| compound | space group | theory | result |
|---|---|---|---|
| Ca2Fe2Co3C4 | Fmmm | r2SCAN | interband imaginary permittivity ε″ at 3 eV 12; interband imaginary permittivity ε″ at 5 eV 8.9 |
| Hf4ZnN2 | Cmcm | r2SCAN | interband imaginary permittivity ε″ at 3 eV 13; interband imaginary permittivity ε″ at 5 eV 6.9 |
| CeCu₂Si₂ | I4/mmm, no. 139 | r2SCAN | interband imaginary permittivity ε″ at 0.5 eV 60; interband imaginary permittivity ε″ at 0.75 eV 60; interband imaginary permittivity ε″ at 1 eV 30; interband imaginary permittivity ε″ at 1.25 eV 23; interband imaginary permittivity ε″ at 1.5 eV 21; interband imaginary permittivity ε″ at 2 eV 21 |
| EuAg₂Si₂ | I4/mmm, no. 139 | r2SCAN | interband imaginary permittivity ε″ at 0.5 eV 103; interband imaginary permittivity ε″ at 0.75 eV 38; interband imaginary permittivity ε″ at 1 eV 17; interband imaginary permittivity ε″ at 1.25 eV 14; interband imaginary permittivity ε″ at 1.5 eV 11; interband imaginary permittivity ε″ at 2 eV 13 |
| Ta4Pd3Te16 | C2/m | r2SCAN+rVV10 | interband imaginary permittivity ε″ at 3 eV 12; interband imaginary permittivity ε″ at 5 eV 8.9 |
| La2Pd3PtAl4 | P-4m2 | r2SCAN | interband imaginary permittivity ε″ at 3 eV 5.2; interband imaginary permittivity ε″ at 5 eV 6.5 |
| ZrRuAl₅ | P4/mmm, no. 123 | r2SCAN | interband imaginary permittivity ε″ at 0.5 eV 44; interband imaginary permittivity ε″ at 0.75 eV 17; interband imaginary permittivity ε″ at 1 eV 12; interband imaginary permittivity ε″ at 1.25 eV 14; interband imaginary permittivity ε″ at 1.5 eV 13; interband imaginary permittivity ε″ at 2 eV 19 |
| HfNiP | Pnma, no. 62 | r2SCAN | interband imaginary permittivity ε″ at 0.5 eV 45; interband imaginary permittivity ε″ at 0.75 eV 33; interband imaginary permittivity ε″ at 1 eV 24; interband imaginary permittivity ε″ at 1.25 eV 19; interband imaginary permittivity ε″ at 1.5 eV 17; interband imaginary permittivity ε″ at 2 eV 22 |
| Sc₃Zr₃IrTe₂ | P6̄2m, no. 189 | r2SCAN | interband imaginary permittivity ε″ at 0.5 eV 42; interband imaginary permittivity ε″ at 0.75 eV 38; interband imaginary permittivity ε″ at 1 eV 37; interband imaginary permittivity ε″ at 1.25 eV 33; interband imaginary permittivity ε″ at 1.5 eV 30; interband imaginary permittivity ε″ at 2 eV 21 |
| ZrCr₂ | I4₁/amd, no. 141 | r2SCAN | interband imaginary permittivity ε″ at 3 eV 16; interband imaginary permittivity ε″ at 5 eV 10 |
| CsCu₄S₃ | P4/mmm, no. 123 | r2SCAN | interband imaginary permittivity ε″ at 0.5 eV 1.4; interband imaginary permittivity ε″ at 0.75 eV 2.2; interband imaginary permittivity ε″ at 1 eV 3.2; interband imaginary permittivity ε″ at 1.25 eV 3.6; interband imaginary permittivity ε″ at 1.5 eV 5.2; interband imaginary permittivity ε″ at 2 eV 0.62 |
| Mg4In3 | I4/mmm | r2SCAN | interband imaginary permittivity ε″ at 3 eV 5.1; interband imaginary permittivity ε″ at 5 eV 0.85 |
| Ca₃Pt₈Sb | R3m, no. 160 | r2SCAN | interband imaginary permittivity ε″ at 0.5 eV 89; interband imaginary permittivity ε″ at 0.75 eV 69; interband imaginary permittivity ε″ at 1 eV 38; interband imaginary permittivity ε″ at 1.25 eV 24; interband imaginary permittivity ε″ at 1.5 eV 22; interband imaginary permittivity ε″ at 2 eV 21 |
| filled skutterudite SrRu₄P₁₂ | - | r2SCAN | interband imaginary permittivity ε″ at 0.5 eV 24; interband imaginary permittivity ε″ at 0.75 eV 22; interband imaginary permittivity ε″ at 1 eV 15; interband imaginary permittivity ε″ at 1.25 eV 8.0; interband imaginary permittivity ε″ at 1.5 eV 7.2; interband imaginary permittivity ε″ at 2 eV 4.2 |
| La3Ga5 | Cmcm | r2SCAN | interband imaginary permittivity ε″ at 3 eV 13; interband imaginary permittivity ε″ at 5 eV 11 |
| Ni₅InGa₂ | I4/mmm, no. 139 | r2SCAN | interband imaginary permittivity ε″ at 3 eV 7.8; interband imaginary permittivity ε″ at 5 eV 12 |